Computed values

Substitutional germanium neighboring the carbon interstitial in silicon (Si) (charge +1, spin 1/2, about Cs symmetry, nucleus: Si with 4 Si at 2.34 to 2.36 Å, 3.31 Å from the atom with the most spin, mean of 2 alike) was studied in HSE (remark: sensitive to the k-mesh; rough, as it's sensitive to the k-mesh; the isotropic part lacks core polarization), where its weakest principal silicon-29 hyperfine coupling equals -21.2 MHz, its intermediate-magnitude principal value of the ²⁹Si hyperfine tensor equals -21.8 MHz and its silicon-29 hyperfine interaction along the principal axis of strongest coupling equals -36.9 MHz.
Within HSE, a vacancy on the carbon sublattice neighboring the hydrogen interstitial in 4H-silicon carbide (P6$_3$mc, no. 186) (4H polytype, charge 0, spin 1/2, on the quasi-cubic site of C, about Cs symmetry, nucleus: Si with 1 H at 1.75 Å and 3 C at 1.87 to 1.90 Å, with the most spin) (remark: the isotropic part lacks core polarization) is found to have a weakest principal silicon-29 hyperfine coupling of -322 MHz, an intermediate-magnitude principal value of the ²⁹Si hyperfine tensor of -324 MHz and a silicon-29 hyperfine interaction along the principal axis of strongest coupling of -458 MHz.
Within HSE, sulfur at the nitrogen position in beta-silicon nitride (charge -2, spin 1/2, on the N site with 3 Si at a mean 1.74 Å, about C1 symmetry, nucleus: Si with 3 N at 1.79 to 1.80 Å and 1 S at 2.21 Å, with the most spin) (remark: this charge is never the stable one; the isotropic part lacks core polarization) is found to have a weakest principal silicon-29 hyperfine coupling of -405 MHz, an intermediate-magnitude principal value of the ²⁹Si hyperfine tensor of -415 MHz and a silicon-29 hyperfine interaction along the principal axis of strongest coupling of -511 MHz.